Calculated properties

The reaction H* + H* → H2(g) (recombinative desorption) at the two atoms of one dimer (Ge-H and Ge-H) on otherwise clean Ge0.875Sn0.125(001)-2×1, strained to the lattice of Ge (−1.9%) (2.56 nm² cell) was studied in RPBE//r²SCAN+rVV10 (remark: not checked against measurements; one random arrangement of the alloy; other bonds change too; the surface rearranged as it relaxed), where its reaction energy (to the separated products) equals 0.64 eV, its reaction energy (to the adsorbed products, before desorption) equals 0.67 eV and its desorption energy of the gaseous product equals -0.03 eV.

Within rev-vdW-DF2, the reaction Mo(CH3NCH2)(N(CH3)2)3* → Mo(N(CH3)2)3* + CH3NCH2* on Si-terminated tetragonal MoSi2(112) (remark: this method puts whole depositions too far uphill) is found to have a reaction energy (each species adsorbed separately) of -1.80 eV.